compound & symmetry & case & functional & remark & result \\
\hline
MgScIrPb & F-43m & - & DFT-PBEsol & - & lowest zone-center optical phonon frequency (negative if imaginary) 99.81 1/cm \\
Cu$_2$GeSSe$_2$ & Imm2, no. 44 & - & DFT-PBEsol & - & lowest zone-center optical phonon frequency (negative if imaginary) 52.27 1/cm \\
Si$_3$Se$_4$ & Pbam, no. 55 & uniaxial strain ε = +1.6% along [010] & vdW-DF3-opt1 & - & lowest zone-center optical phonon frequency (negative if imaginary) 42.74 1/cm \\
In3GaSe3S & R3m & +1.5% shear strain between [1-100] and [0001] & r²SCAN+D3(BJ) & - & lowest zone-center optical phonon frequency (negative if imaginary) 15.70 1/cm \\
TaGaSrS$_5$ & C2/c, no. 15 & - & DFT-PBEsol & - & lowest zone-center optical phonon frequency (negative if imaginary) -121.7 1/cm \\
BaMgSiSn$_2$ & I$\bar{4}$m2, no. 119 & - & DFT (r2SCAN) & - & lowest zone-center optical phonon frequency (negative if imaginary) 33.34 1/cm \\
BiAgF$_4$ & I4$_1$/amd, no. 141 & ε$_{biax}$ = +1.6% in the (001) plane & hybrid DFT (HSE06) & - & lowest zone-center optical phonon frequency (negative if imaginary) -63.47 1/cm \\
Zn$_4$Hg$_2$Se$_3$Te$_3$ & P3m1, no. 156 & - & DFT-PBEsol & - & lowest zone-center optical phonon frequency (negative if imaginary) 18.19 1/cm \\
Ca3SiF2 & Cmcm & - & DFT (r2SCAN) & - & lowest zone-center optical phonon frequency (negative if imaginary) 65.11 1/cm; relative permittivity ε$_r$ (electronic contribution, averaged over directions) 8.391; directionally averaged long-wavelength refractive index 2.897 \\
Sn$_4$PbO$_9$ & C2, no. 5 & - & DFT (r2SCAN) & - & lowest zone-center optical phonon frequency (negative if imaginary) 41.44 1/cm \\
TiNb2CN2 & I4mm & - & DFT-PBEsol & - & lowest zone-center optical phonon frequency (negative if imaginary) 162.8 1/cm \\
GaInO$_3$ & Cmc2$_1$, no. 36 & uniaxial strain ε = -1.5% along [100] & rVV10 & - & lowest zone-center optical phonon frequency (negative if imaginary) 66.36 1/cm \\
Zn$_3$Au & Pm$\bar{3}$m, no. 221 & in the AuNi$_3$ lattice & PET-OMat-S (machine-learned potential) & - & lowest zone-center optical phonon frequency (negative if imaginary) 123.7 1/cm \\
As$_2$Se$_3$ & P$\bar{3}$m1, no. 164 & ε$_{biax}$ = +0.8% in the (0001) plane & rev-vdW-DF2 & - & lowest zone-center optical phonon frequency (negative if imaginary) 63.98 1/cm \\
ordered AlP$_{0.8}$As$_{0.2}$ & I$\bar{4}$m2, no. 119 & at a pressure of 3 GPa & DFT (r2SCAN) & - & lowest zone-center optical phonon frequency (negative if imaginary) 92.94 1/cm; lattice thermal conductivity (κ$_{xx}$ + κ$_{yy}$ + κ$_{zz}$)/3 at 300 K 55.19 W m-1 K-1; lattice thermal conductivity κ$_⊥$ (normal to c) at 300 K 64.89 W m-1 K-1; isotopically pure lattice thermal conductivity κ$_{pure}$ at 300 K, averaged over x, y and z 55.19 W m-1 K-1 \\
NiIrSi & P4$_2$/mmc, no. 131 & - & hybrid DFT (HSE06) & - & lowest zone-center optical phonon frequency (negative if imaginary) 128.9 1/cm \\
Cu$_4$ZrLi & F$\bar{4}$3m, no. 216 & sheared by +1.5% between the [110] and [001] axes & DFT-PBEsol & - & lowest zone-center optical phonon frequency (negative if imaginary) 113.8 1/cm \\
Y$_2$H$_2$ClI$_3$ & P3m1, no. 156 & - & DFT (LDA) & - & lowest zone-center optical phonon frequency (negative if imaginary) 18.01 1/cm \\
PdV$_2$Si$_2$ & Immm, no. 71 & - & PET-OMAD-S (machine-learned potential) & - & lowest zone-center optical phonon frequency (negative if imaginary) 145.2 1/cm \\
LuBaO$_6$I & P312, no. 149 & +3% (0001) biaxial strain, out-of-plane dimension fixed & DFT (r2SCAN) & - & lowest zone-center optical phonon frequency (negative if imaginary) 79.96 1/cm \\
NaZr2BiTe2 & R-3m & at 3 GPa & PET-OMAD-S (machine-learned potential) & doubtful: it relaxed to a cell whose proportions differ from the given one's by over 8% & lowest zone-center optical phonon frequency (negative if imaginary) 71.58 1/cm \\
CdPt$_3$ & Pm$\bar{3}$m, no. 221 & +1.6% (001) biaxial strain, out-of-plane dimension fixed & hybrid DFT (HSE06) & - & lowest zone-center optical phonon frequency (negative if imaginary) 103.4 1/cm \\
Au$_3$La$_2$Si & Pmm2, no. 25 & - & DFT-PBEsol & - & lowest zone-center optical phonon frequency (negative if imaginary) 52.31 1/cm \\
GaMn & P2$_1$3, no. 198 & at a pressure of 15 GPa & MACE-MPA-0 (machine-learned potential) & - & lowest zone-center optical phonon frequency (negative if imaginary) 80.44 1/cm \\
Zn$_2$AgSc & Fm$\bar{3}$m, no. 225 & - & DFT (LDA) & - & lowest zone-center optical phonon frequency (negative if imaginary) 140.5 1/cm \\
Sr$_2$Ba$_2$P$_2$O & I4/mmm, no. 139 & ε$_{biax}$ = -1% in the (001) plane & DFT-PBEsol & - & lowest zone-center optical phonon frequency (negative if imaginary) 50.98 1/cm \\
Au$_2$MgGeO$_4$ & I$\bar{4}$, no. 82 & - & DFT-PBEsol & - & lowest zone-center optical phonon frequency (negative if imaginary) -126.4 1/cm \\
La2MnFeO6 & R-3 & - & DFT-PBEsol & - & lowest zone-center optical phonon frequency (negative if imaginary) 33.75 1/cm \\
Cu$_3$Pt & Pm$\bar{3}$m, no. 221 & uniaxial strain ε = +1% along [110] & DFT-PBEsol & - & lowest zone-center optical phonon frequency (negative if imaginary) 139.7 1/cm \\
chalcopyrite GaCuTe$_2$ & - & uniaxial strain ε = +3% along [100] & HISS+SOC & - & lowest zone-center optical phonon frequency (negative if imaginary) 60.66 1/cm \\
Nb8Al & Fmmm & - & DFT (r2SCAN) & - & lowest zone-center optical phonon frequency (negative if imaginary) 99.21 1/cm \\
ordered Ta$_{0.5}$Nb$_{0.5}$Ir$_2$Al$_3$ & I4/mmm, no. 139 & - & PET-OMat-S (machine-learned potential) & - & lowest zone-center optical phonon frequency (negative if imaginary) 85.13 1/cm \\